Computed values

According to PBEsol on r2SCAN+rVV10 geometries, 16-formula-unit rock-salt MgO supercell with 2 Sc_Mg and 2 Li_Mg (minimum-energy configuration among those sampled, fully optimized, C2/m symmetry, a ≤ b ≤ c in pseudocubic notation) (remark: not checked against measurements) has an a-axis Born effective charge averaged over the Li atoms of 1.03 e, an average Born effective charge of Li along the b axis of 1.06 e, a mean lithium Born dynamical charge along c of 1.06 e, an a-axis Born effective charge averaged over the O atoms of -2.09 e, an average Born effective charge of O along the b axis of -2.07 e and a mean oxygen Born dynamical charge along c of -2.07 e.